Computed values

With DFT-PBEsol, we obtain for a thin (100)-oriented layer of AgCu₇ (roughly 7 Å in thickness, outermost Ag sites occupied by Ni) an electron work function of 4.64 eV.

With BEEF-vdW, we obtain for the IrNi₄Zn₅(110) surface [P4/mmm, No. 123] (4.1 Å thick film) an electron work function of 4.67 eV.

Calculations on the NpOs₂Si₂(100) surface [I4/mmm, No. 139] (4.1 Å thick film) with DFT (LDA) yield an electron work function of 4.63 eV.

With optB86b-vdW, we obtain for the Pd₃Zn₂Al₂(0001) surface [R3̄m, No. 166] (6.8 Å thick film) (remark: doubtful) an electron work function of 4.27 eV.